Calculated properties

amorphous indium gallium zinc oxide with an atomic ratio of In:Ga:Zn = 3:1:1, O atom (of those within 4 Å) whose 1s level changes most at an O vacancy holding two H (charge 0) / LAK on r2SCAN geometries (remark: such values missed their lab check; a learned potential made the glass) / absolute value of C_Q(¹⁷O), averaged over 4 sites 3.95 MHz / unsigned ¹⁷O QCC (C_Q), min. over 4 sites 2.62 MHz / ¹⁷O C_Q magnitude (max of 4 sites) 5.36 MHz / ¹⁷O NQCC (C_Q) magnitude scatter (1σ, N = 4 sites) 1.38 MHz
amorphous gallium zinc oxide with an atomic Ga:Zn ratio of 1:1, O atom (of those within 4 Å) whose 1s level changes most at an O vacancy (charge 0) / LAK on r2SCAN geometries (remark: such values missed their lab check; a learned potential made the glass) / absolute value of C_Q(¹⁷O), averaged over 8 sites 4.10 MHz / unsigned ¹⁷O QCC (C_Q), min. over 8 sites 2.51 MHz / ¹⁷O C_Q magnitude (max of 8 sites) 5.97 MHz / ¹⁷O NQCC (C_Q) magnitude scatter (1σ, N = 8 sites) 1.23 MHz
a-InGaZnO4 obtained at a quenching rate of 270 K ps⁻¹, O atom (of those within 4 Å) whose 1s level changes most at an O vacancy (charge 0) / r2SCAN (remark: such values missed their lab check; a learned potential made the glass; some sites may ionize in a larger cell; some sites aren't minima in HSE06; some sites include a lasting rearrangement of the glass) / ¹⁷O NMR quadrupolar coupling magnitude abs(C_Q), averaged over the 3 sites with 2 O–In and 2 O–Zn bonds each 2.26 MHz / size of the quadrupole coupling C_Q of ¹⁷O (mean over the 4 sites where it's bonded to 3 In) 4.07 MHz / size of the quadrupole coupling C_Q of ¹⁷O (mean over the 3 sites where it's bonded to 1 In, 1 Ga and 1 Zn) 4.95 MHz
amorphous indium gallium oxide with an atomic In:Ga ratio of 2:1, hydroxyl's O at interstitial H (charge +1) / r2SCAN (remark: such values missed their lab check; a learned potential made the glass; some sites include a lasting rearrangement of the glass) / absolute value of C_Q(¹⁷O), averaged over 8 sites 5.05 MHz / unsigned ¹⁷O QCC (C_Q), min. over 8 sites 3.44 MHz / ¹⁷O C_Q magnitude (max of 8 sites) 7.31 MHz / ¹⁷O NQCC (C_Q) magnitude scatter (1σ, N = 8 sites) 1.16 MHz / size of the quadrupole coupling C_Q of ¹⁷O (mean over the 3 sites where it's bonded to 3 In) 4.58 MHz / ¹⁷O NMR quadrupolar coupling magnitude abs(C_Q), averaged over the 3 sites with 1 O–In and 2 O–Ga bonds each 4.74 MHz
amorphous indium gallium zinc oxide with an atomic ratio of In:Ga:Zn = 1:2:1, O atom (of those within 4 Å) whose 1s level changes most at an O vacancy holding one H (charge -1; with two electrons trapped on metals) / r2SCAN (remark: such values missed their lab check; a learned potential made the glass; some sites may ionize in a larger cell; some sites aren't minima in HSE06; some sites include a lasting rearrangement of the glass; most sites are probably less stable than at charge +1) / absolute value of C_Q(¹⁷O), averaged over 12 sites 4.10 MHz / unsigned ¹⁷O QCC (C_Q), min. over 12 sites 2.06 MHz / ¹⁷O C_Q magnitude (max of 12 sites) 5.62 MHz / ¹⁷O NQCC (C_Q) magnitude scatter (1σ, N = 12 sites) 1.12 MHz
amorphous indium gallium zinc oxide with an atomic ratio of In:Ga:Zn = 1:3:2, O atom (of those within 4 Å) whose 1s level changes most at an O vacancy holding two H (charge 0) / r2SCAN (remark: such values missed their lab check; a learned potential made the glass; some sites aren't minima in HSE06; some sites include a lasting rearrangement of the glass) / absolute value of C_Q(¹⁷O), averaged over 6 sites 4.20 MHz / unsigned ¹⁷O QCC (C_Q), min. over 6 sites 2.69 MHz / ¹⁷O C_Q magnitude (max of 6 sites) 5.46 MHz / ¹⁷O NQCC (C_Q) magnitude scatter (1σ, N = 6 sites) 1.03 MHz
amorphous indium gallium zinc oxide with an atomic ratio of In:Ga:Zn = 5:1:3, hydroxyl's O at an O vacancy holding two H (charge +2) / r2SCAN (remark: such values missed their lab check; a learned potential made the glass; some sites include a lasting rearrangement of the glass) / absolute value of C_Q(¹⁷O), averaged over 4 sites 5.03 MHz / unsigned ¹⁷O QCC (C_Q), min. over 4 sites 4.34 MHz / ¹⁷O C_Q magnitude (max of 4 sites) 5.96 MHz / ¹⁷O NQCC (C_Q) magnitude scatter (1σ, N = 4 sites) 0.72 MHz
amorphous indium zinc oxide with an atomic In:Zn ratio of 1:1, O atom (of those within 4 Å) whose 1s level changes most at an O vacancy (charge +2) / LAK on r2SCAN geometries (remark: such values missed their lab check; a learned potential made the glass; some sites aren't minima in HSE06; some sites include a lasting rearrangement of the glass) / absolute value of C_Q(¹⁷O), averaged over 16 sites 2.80 MHz / unsigned ¹⁷O QCC (C_Q), min. over 16 sites 1.47 MHz / ¹⁷O C_Q magnitude (max of 16 sites) 6.02 MHz / ¹⁷O NQCC (C_Q) magnitude scatter (1σ, N = 16 sites) 1.19 MHz / ¹⁷O NMR quadrupolar coupling magnitude abs(C_Q), averaged over the 6 sites with 2 O–In and 2 O–Zn bonds each 2.48 MHz / ¹⁷O NMR quadrupolar coupling magnitude abs(C_Q), averaged over the 4 sites with 3 O–In and 1 O–Zn bonds each 2.03 MHz
amorphous indium gallium oxide with an atomic In:Ga ratio of 1:1, O atom (of those within 4 Å) whose 1s level changes most at an O vacancy holding one H (charge -1; with two electrons trapped on metals) / r2SCAN (remark: such values missed their lab check; a learned potential made the glass; some sites may ionize in a larger cell; most sites are probably less stable than at charge +1) / absolute value of C_Q(¹⁷O), averaged over 10 sites 3.51 MHz / unsigned ¹⁷O QCC (C_Q), min. over 10 sites 1.53 MHz / ¹⁷O C_Q magnitude (max of 10 sites) 5.76 MHz / ¹⁷O NQCC (C_Q) magnitude scatter (1σ, N = 10 sites) 1.65 MHz
amorphous indium gallium zinc oxide with an atomic ratio of In:Ga:Zn = 2:1:3, O atom (of those within 4 Å) whose 1s level changes most at an O vacancy holding one H (charge -1; with two electrons trapped on metals) / LAK on r2SCAN geometries (remark: such values missed their lab check; a learned potential made the glass; some sites may ionize in a larger cell; some sites include a lasting rearrangement of the glass; most sites are probably less stable than at charge +1) / absolute value of C_Q(¹⁷O), averaged over 6 sites 3.34 MHz / unsigned ¹⁷O QCC (C_Q), min. over 6 sites 2.10 MHz / ¹⁷O C_Q magnitude (max of 6 sites) 4.77 MHz / ¹⁷O NQCC (C_Q) magnitude scatter (1σ, N = 6 sites) 1.07 MHz
amorphous indium gallium zinc oxide with an atomic ratio of In:Ga:Zn = 2:1:1, hydroxyl's O at interstitial H (charge -1; with two electrons trapped on metals) / LAK on r2SCAN geometries (remark: such values missed their lab check; a learned potential made the glass; most sites may ionize in a larger cell; some sites aren't minima in HSE06; most sites include a lasting rearrangement of the glass; most sites are probably less stable than at charge +1) / absolute value of C_Q(¹⁷O), averaged over 27 sites 5.51 MHz / unsigned ¹⁷O QCC (C_Q), min. over 27 sites 2.18 MHz / ¹⁷O C_Q magnitude (max of 27 sites) 7.27 MHz / ¹⁷O NQCC (C_Q) magnitude scatter (1σ, N = 27 sites) 1.14 MHz / ¹⁷O NMR quadrupolar coupling magnitude abs(C_Q), averaged over the 5 sites with 2 O–In and 1 O–Zn bonds each 5.92 MHz / size of the quadrupole coupling C_Q of ¹⁷O (mean over the 6 sites where it's bonded to 3 In) 5.36 MHz
amorphous indium gallium zinc oxide with an atomic ratio of In:Ga:Zn = 1:1:2, O atom (of those within 4 Å) whose 1s level changes most at an O vacancy (charge +2) / HSE06 on r2SCAN geometries (remark: such values missed their lab check; a learned potential made the glass; some sites aren't minima in HSE06; most sites include a lasting rearrangement of the glass) / absolute value of C_Q(¹⁷O), averaged over 19 sites 3.38 MHz / unsigned ¹⁷O QCC (C_Q), min. over 19 sites 1.66 MHz / ¹⁷O C_Q magnitude (max of 19 sites) 6.71 MHz / ¹⁷O NQCC (C_Q) magnitude scatter (1σ, N = 19 sites) 1.39 MHz / ¹⁷O NMR quadrupolar coupling magnitude abs(C_Q), averaged over the 3 sites with 1 O–Ga and 3 O–Zn bonds each 2.53 MHz / size of the quadrupole coupling C_Q of ¹⁷O (mean over the 5 sites where it's bonded to 1 In, 1 Ga and 2 Zn) 2.91 MHz
amorphous In-Ga-Zn oxide (In:Ga:Zn = 3:2:1), O atom (of those within 4 Å) whose 1s level changes most at interstitial H (charge -1) / r2SCAN (remark: such values missed their lab check; a learned potential made the glass; some sites aren't minima in HSE06; some sites include a lasting rearrangement of the glass; most sites probably have a lower form) / absolute value of C_Q(¹⁷O), averaged over 7 sites 3.98 MHz / unsigned ¹⁷O QCC (C_Q), min. over 7 sites 1.99 MHz / ¹⁷O C_Q magnitude (max of 7 sites) 6.87 MHz / ¹⁷O NQCC (C_Q) magnitude scatter (1σ, N = 7 sites) 1.76 MHz
amorphous indium gallium zinc oxide with an atomic ratio of In:Ga:Zn = 1:1:4, O atom (of those within 4 Å) whose 1s level changes most at an O vacancy holding one H (charge +1) / LAK on r2SCAN geometries (remark: such values missed their lab check; a learned potential made the glass; some sites include a lasting rearrangement of the glass) / absolute value of C_Q(¹⁷O), averaged over 12 sites 2.74 MHz / unsigned ¹⁷O QCC (C_Q), min. over 12 sites 1.00 MHz / ¹⁷O C_Q magnitude (max of 12 sites) 5.19 MHz / ¹⁷O NQCC (C_Q) magnitude scatter (1σ, N = 12 sites) 1.32 MHz / ¹⁷O NMR quadrupolar coupling magnitude abs(C_Q), averaged over the 3 sites with 1 O–Ga and 3 O–Zn bonds each 2.92 MHz / ¹⁷O NMR quadrupolar coupling magnitude abs(C_Q), averaged over the 3 sites with 2 O–In and 2 O–Zn bonds each 2.26 MHz
amorphous indium gallium zinc oxide with an atomic ratio of In:Ga:Zn = 1:4:1, O atom (of those within 4 Å) whose 1s level changes most at an O vacancy holding one H (charge -1; with two electrons trapped on metals) / r2SCAN (remark: such values missed their lab check; a learned potential made the glass; some sites may ionize in a larger cell; some sites include a lasting rearrangement of the glass; most sites are probably less stable than at charge +1) / absolute value of C_Q(¹⁷O), averaged over 6 sites 5.05 MHz / unsigned ¹⁷O QCC (C_Q), min. over 6 sites 2.75 MHz / ¹⁷O C_Q magnitude (max of 6 sites) 6.81 MHz / ¹⁷O NQCC (C_Q) magnitude scatter (1σ, N = 6 sites) 1.43 MHz